First-principles data

## amorphous mixed oxide of indium, gallium and zinc in the atomic proportions 1:3:6, O atom (bonded to 1 In and 3 Zn; 3.42 Å from the defect) at an O vacancy (charge 0; the missing O was bonded to 1 In, 1 Ga and 2 Zn; nearest metals Ga at 1.7 Å, Zn at 1.7 Å, Zn at 1.9 Å, In at 2.8 Å and Ga at 3.5 Å)
HSE06 on r2SCAN geometries results
remark: such values missed their lab check; a learned potential made the glass
quadrupole coupling C_Q of ¹⁷O: 3.82 MHz